Calculated properties

| Formula | Space group | Theory | Result |
|---|---|---|---|
| La$_{2}$Cu$_{2}$O$_{5}$ | Pbam, orthorhombic | r2SCAN | density 7.21 g/cm³; energy above competing phases 11 meV/atom; cohesive energy 5.71 eV/atom |
| Li$_{4}$Fe$_{6}$O$_{11}$ | P2$_{1}$, monoclinic | r2SCAN | density 3.64 g/cm³; energy above competing phases 40 meV/atom; cohesive energy 4.96 eV/atom |
| Cs5Cd2Tl10 | C2/m | PBEsol | density 7.51 g/cm³; states at Fermi level 0.21 per eV per atom |
| CsNa4AuSn4 | I-4 | r2SCAN | density 4.39 g/cm³; cohesive energy 2.38 eV/atom |